Formula & Space group & Case & Theory & Remark & Surface energy [J/m2] & measured \\
\hline
AuCd & P-6m2 & (11-20) face, 7.6-Å-thick slab & PET-MAD-S 1.6 (machine-learned potential) & - & 0.75 & - \\
MgZnSe2 & R3m & (11-20) surface, 6.2 Å film & PBE+D3 & - & 0.66 & - \\
Li9Al4 & P-1 & (100) surface, 13.0 Å film & PBE & - & 0.95 & - \\
delta′-Ti2N & I41/amd & (110) face, 7.3-Å-thick slab & MACE-MPA-0 (machine-learned potential) & - & 2.49 & - \\
Mg3ZnO4 & I4/mmm & (100) face, 4.3-Å-thick slab & MACE-MPA-0 (machine-learned potential) & - & 0.74 & - \\
w-BN & P63mc & (11-20) face, 12.8-Å-thick slab & PBE & - & 2.17 & - \\
TaVH & Fdd2 & (010) face, 6.8-Å-thick slab & LDA & doubtful: it includes the strain energy of another functional's geometry & 2.52 & - \\
Cd4HgS5 & R3m & (11-20) face, 6.2-Å-thick slab & r2SCAN & - & 0.45 & - \\
ZrTiSi2 & Pmn21 & (100) face, 3.7-Å-thick slab & PBEsol & - & 2.13 & - \\
CoAl7 & P2/m & (110) face, 4.8-Å-thick slab & PET-OMat-S (machine-learned potential) & - & 0.71 & - \\
D022 TiAl3 & I4/mmm & (100) surface, 5.8 Å film & MEAM (force field) & - & 1.50 & - \\
LiGaGe & P63mc & (11-20) face, 6.3-Å-thick slab & MACE-MPA-0 (machine-learned potential) & - & 0.58 & - \\
AuCu & Pmmn & (100) surface, 4.2 Å film & EAM (force field) & - & 1.73 & - \\
Ni2GeSi & Pmc21 & (010) face, 5.6-Å-thick slab & LDA & - & 2.36 & - \\
fluorite-type LuH2 & Fm-3m & (110) face, 14.2-Å-thick slab & revPBE+D3(BJ) & doubtful: it includes the strain energy of another functional's geometry & 1.74 & - \\
simple cubic Ge & Pm-3m & (111) surface, 6.2 Å film & r2SCAN & doubtful: this method may have relaxed the cell to another structure than the given one & 0.77 & Ge (Fd-3m): surface energy = 1.06 J/m² ((111) face, near liquid nitrogen temperature) \\
SrCaTi2O6 & I-42m & (100) surface, 8.2 Å film & PBE & - & 0.88 & - \\
D1a MoNi4 & - & (001) face, 7.0-Å-thick slab & LDA & doubtful: it includes the strain energy of another functional's geometry & 3.14 & - \\
hexagonal GeO2 & - & (0001) face, 5.7-Å-thick slab & PBEsol & - & 1.72 & - \\
CsCaBr3 & P63/mmc & (10-10) face, 6.7-Å-thick slab & r2SCAN & - & 0.09 & - \\
Sc4InN5 & C2/m & (100) face, 18.4-Å-thick slab & PET-MAD-S 1.6 (machine-learned potential) & - & 3.51 & - \\
Ta2Mo3 & Fmmm & (010) face, 6.9-Å-thick slab & MACE-MPA-0 (machine-learned potential) & - & 2.65 & - \\
MoSiC2 & P63mc & (11-20) face, 6.1-Å-thick slab & r2SCAN & - & 1.93 & - \\
Bi2NbVO8 & I-4m2 & (100) face, 3.7-Å-thick slab & r2SCAN & - & 0.41 & - \\
TaNbTe8 & P422 & (100) face, 6.5-Å-thick slab & CHGNet 0.3.0 (machine-learned potential) & - & 0.01 & - \\
rock-salt TaC & Fm-3m & (001) face, 8.9-Å-thick slab & PBE & doubtful: it includes the strain energy of another functional's geometry & 1.56 & TaC (phase not stated): mean surface energy = 1.29 J/m² (1373 K) \\
ZrNi4As2 & P42/mnm & (001) face, 7.4-Å-thick slab & LDA & doubtful: it includes the strain energy of another functional's geometry & 2.10 & - \\
HfPtGe2 & Pmn21 & (100) surface, 7.6 Å film & r2SCAN & - & 1.48 & - \\
ZrTiN2 & R-3m & (10-10) face, 5.4-Å-thick slab & PET-OMAD-S (machine-learned potential) & - & 2.92 & - \\
MnP-type IrSi & - & (100) face, 11.1-Å-thick slab & r2SCAN & doubtful: it includes the strain energy of another functional's geometry & 2.73 & - \\
pyrite-type PtSb2 & - & (111) face, 7.5-Å-thick slab & PET-OMat-S (machine-learned potential) & doubtful: the cell's symmetry or starting geometry may have kept it from a lower structure & 1.02 & - \\
Lu2O3 & P-3m1 & (0001) surface, 16.9 Å film & PBEsol & doubtful & 0.93 & - \\